Simulation summary

Crystal & Symmetry & Case & Method & Remark & Result \\
\hline
Pd$_{2}$Si (palladium silicide) & P$\bar{6}$2m & Fe$_{2}$P-type phase, under pure shear stress on (0001) along [$\bar{1}$2$\bar{1}$0] & DFT-r2SCAN & - & volume change (at 1.4% shear strain) 0.0 %; volume change (at 3.5% shear strain) 0.2 %; volume change (at 7% shear strain) 0.6 %; volume change (at 10.5% shear strain) 1.5 %; volume change (at 12.2% shear strain) 2.0 %; volume change (at 14% shear strain) 2.6 % \\
GaAs & F-43m & ordered alloy with Si on 1 of 8 Ga sites, neutral Ga7SiAs8 cell of symmetry F-43m, in shear on (111) along [11-2], other stresses relaxed & DFT-r2SCAN & - & volume change (at 21% shear strain) -2.2 %; volume change (at 24.5% shear strain) -2.7 %; volume change (at 28% shear strain) -3.2 %; volume change (at 31.5% shear strain) -3.8 %; volume change (at 35% shear strain) -4.5 %; volume change (at 38.5% shear strain) -5.2 % \\
NbN & Fm-3m & under a constant hydrostatic tension of 2 GPa, in tension along [100], other stresses relaxed, stress and strain counted from the hydrostatic state & DFT-r2SCAN & in r2SCAN the structure is unstable, or nearly so, even before it's strained & volume change (at 1% tensile strain) 0.7 %; volume change (at 2.5% tensile strain) 1.6 %; volume change (at 5% tensile strain) 3.2 %; volume change (at 7.5% tensile strain) 4.7 %; volume change (at 10% tensile strain) 6.3 %; volume change (at 12.5% tensile strain) 7.8 % \\
CuI (copper iodide) & F$\bar{4}$3m & tensile axis ∥ [100], all other σ$_{ij}$ = 0 & DFT-r2SCAN & - & volume change (at 1% tensile strain) 0.2 %; volume change (at 2.5% tensile strain) 0.5 %; volume change (at 5% tensile strain) 1.0 %; volume change (at 7.5% tensile strain) 1.5 %; volume change (at 10% tensile strain) 2.1 %; volume change (at 12.5% tensile strain) 2.8 % \\
W & Im-3m & ordered alloy with Si on 1 of 16 W sites, neutral W15Si cell of symmetry Pm-3m, in tension along [100], other stresses relaxed & DFT-r2SCAN & - & volume change (at 1% tensile strain) 0.4 %; volume change (at 2.5% tensile strain) 1.0 %; volume change (at 5% tensile strain) 2.0 %; volume change (at 7.5% tensile strain) 2.9 %; volume change (at 10% tensile strain) 3.5 %; volume change (at 12.5% tensile strain) 4.0 % \\
CdTe (cadmium telluride) & F$\bar{4}$3m & isotropic in-plane tensile strain, (111) orientation, out-of-plane lattice spacing optimized & DFT-r2SCAN & - & volume change (at 12% biaxial strain) 15.5 %; volume change (at 14% biaxial strain) 18.5 % \\
Al$_{3}$Sc (scandium trialuminide) & Pm$\bar{3}$m & L1₂, (001) plane, [110] shear direction, other stresses zero & DFT-r2SCAN & past the first instability in r2SCAN & volume change (at 24.5% shear strain) 5.8 %; volume change (at 28% shear strain) 7.1 %; volume change (at 31.5% shear strain) 8.5 %; volume change (at 35% shear strain) 9.9 % \\
WS$_{2}$ (tungsten disulfide) & P6$_{3}$/mmc & 2H, (0001)[1$\bar{1}$00] shear, all other stress components relaxed & r2SCAN+rVV10 & - & volume change (at 1.4% shear strain) 0.0 %; volume change (at 2.4% shear strain) 0.1 %; volume change (at 3% shear strain) 0.2 %; volume change (at 3.5% shear strain) 0.3 %; volume change (at 4.4% shear strain) 0.4 %; volume change (at 5.2% shear strain) 0.6 % \\
NbSi$_{2}$ (niobium disilicide) & P6$_{2}$22 & C40, [0001](11$\bar{2}$0) shear, all other σ$_{ij}$ = 0 & DFT-r2SCAN & - & volume change (at 1.4% shear strain) 0.0 %; volume change (at 3.5% shear strain) 0.0 %; volume change (at 7% shear strain) 0.1 %; volume change (at 10.5% shear strain) 0.4 %; volume change (at 14% shear strain) 0.7 %; volume change (at 17.5% shear strain) 1.2 % \\
Mo (molybdenum) & Im$\bar{3}$m & ordered substitutional alloy with Rh occupying 1/16 of the Mo sites, uncharged Mo$_{15}$Rh ordered cell, symmetry Pm-3m, pulled along [100] under uniaxial stress & DFT-r2SCAN & - & volume change (at 1% tensile strain) 0.4 %; volume change (at 2.5% tensile strain) 1.1 %; volume change (at 5% tensile strain) 2.2 %; volume change (at 7.5% tensile strain) 3.2 %; volume change (at 10% tensile strain) 4.0 %; volume change (at 11.2% tensile strain) 4.2 % \\
SnS$_{2}$ (tin disulfide) & P$\bar{3}$m1 & 1T polytype, uniaxial tension along [2$\bar{1}$$\bar{1}$0], all other stress components relaxed & r2SCAN+rVV10 & past the first instability in r2SCAN+rVV10 & volume change (at 32.5% tensile strain) 8.1 %; volume change (at 35% tensile strain) 8.3 % \\
TaN (tantalum nitride) & P$\bar{6}$2m & ε phase, uniaxial tension along [0001], other stresses relaxed & DFT-r2SCAN & - & volume change (at 15% tensile strain) 8.5 %; volume change (at 17.5% tensile strain) 10.1 % \\
SiC (silicon carbide) & P6$_{3}$mc & wurtzite-type, sheared along [1$\bar{1}$00] on (0001) with the remaining stresses relaxed to zero & DFT-r2SCAN & - & volume change (at 1.4% shear strain) 0.0 %; volume change (at 3.5% shear strain) 0.0 %; volume change (at 7% shear strain) 0.0 %; volume change (at 10.5% shear strain) -0.1 %; volume change (at 14% shear strain) -0.2 %; volume change (at 17.5% shear strain) -0.4 % \\
TiAl$_{3}$ (titanium trialuminide) & I4/mmm & D0₂₂, ideal tension in [110], relaxed transverse and shear stresses & DFT-r2SCAN & run without spin, though a magnetic state lies lower at the highest stress & volume change (at 15% tensile strain) 10.5 %; volume change (at 17.5% tensile strain) 11.7 %; volume change (at 20% tensile strain) 12.5 % \\
PdCu & Pm$\bar{3}$m & shear plane (110), shear direction [1$\bar{1}$1], remaining stresses zero & DFT-r2SCAN & - & volume change (at 1.4% shear strain) 0.0 %; volume change (at 3.5% shear strain) 0.0 % \\
InP (indium phosphide) & F$\bar{4}$3m & pulled along [100] under a steady isostatic pressure of 4 GPa, otherwise free to deform, stress and strain zeroed after pressurization & DFT-r2SCAN & past the first instability in r2SCAN & volume change (at 25% tensile strain) 8.3 % \\
GeTe (germanium telluride) & R3m & polar rhombohedral phase, (01$\bar{1}$$\bar{1}$)[10$\bar{1}$1] shear, remaining stresses relaxed & DFT-r2SCAN & - & volume change (at 1.4% shear strain) -0.5 %; volume change (at 2.4% shear strain) -0.7 %; volume change (at 3% shear strain) -0.7 %; volume change (at 3.5% shear strain) -0.8 %; volume change (at 3.9% shear strain) -0.8 % \\
Ge (germanium) & Fd$\bar{3}$m & ordered substitutional alloy with Al occupying 1/16 of the Ge sites, charge-neutral Ge$_{15}$Al cell with F$\bar{4}$3m symmetry, sheared on the (111) plane in the [11$\bar{2}$] direction, remaining stresses relaxed to zero & DFT-r2SCAN & - & volume change (at 21% shear strain) -0.7 %; volume change (at 24.5% shear strain) -1.1 %; volume change (at 28% shear strain) -1.6 %; volume change (at 31.5% shear strain) -2.2 %; volume change (at 35% shear strain) -2.9 % \\
Cu & Fm-3m & ordered alloy with Mn on 1 of 16 Cu sites, neutral Cu15Mn cell of symmetry Im-3m, in tension along [110], other stresses relaxed & DFT-r2SCAN & - & volume change (at 1% tensile strain) 0.3 %; volume change (at 2.5% tensile strain) 0.7 %; volume change (at 5% tensile strain) 1.2 %; volume change (at 6.2% tensile strain) 1.4 %; volume change (at 6.9% tensile strain) 1.4 %; volume change (at 7.5% tensile strain) 1.5 % \\
Ru (ruthenium) & Fm$\bar{3}$m & isotropic in-plane tensile strain, (100) orientation, out-of-plane lattice spacing optimized & DFT-r2SCAN & run without spin, though a magnetic state lies lower at the highest stress; past the first instability in r2SCAN & volume change (at 13% biaxial strain) 11.2 %; volume change (at 14% biaxial strain) 0.6 % \\
MoS$_{2}$ (molybdenum disulphide) & P6$_{3}$/mmc & 2H, (0001)[2$\bar{1}$$\bar{1}$0] shear, all other stress components relaxed & r2SCAN+rVV10 & - & volume change (at 8.8% shear strain) 1.2 %; volume change (at 10.5% shear strain) 1.5 % \\
CdSe (cadmium selenide) & P6$_{3}$mc & wurtzite-type, sheared along [2$\bar{1}$$\bar{1}$0] on (0001) with the remaining stresses relaxed to zero & DFT-r2SCAN & - & volume change (at 1.4% shear strain) 0.0 %; volume change (at 3.5% shear strain) -0.1 %; volume change (at 7% shear strain) -0.2 %; volume change (at 10.5% shear strain) -0.5 %; volume change (at 14% shear strain) -0.9 %; volume change (at 17.5% shear strain) -1.5 % \\
Sn (tin) & I4$_{1}$/amd & white-tin structure type, loaded in tension along [100], other stresses relaxed & DFT-r2SCAN & past the peak, where the crystal may have given way & volume change (at 5% tensile strain) 1.4 % \\
SiO$_{2}$ (silica) & P4$_{1}$2$_{1}$2 & α-cristobalite, shear on (010) along [100], other stresses relaxed & DFT-r2SCAN & - & volume change (at 1.4% shear strain) 0.0 %; volume change (at 3.5% shear strain) 0.0 %; volume change (at 7% shear strain) -0.8 %; volume change (at 10.5% shear strain) -1.7 %; volume change (at 14% shear strain) -2.8 %; volume change (at 17.5% shear strain) -4.1 % \\